DFT results

Compound; Symmetry; System; Theory; Shortest Ga-Sb distance (among the unstrained crystal's neighbours, at the highest stress) [Å]; Longest Ga-Sb distance (among the unstrained crystal's neighbours, at the highest stress) [Å]
GaSb (gallium antimonide); F-43m, cubic; in tension along [210], other stresses relaxed; r2SCAN meta-GGA; 2.67; 2.89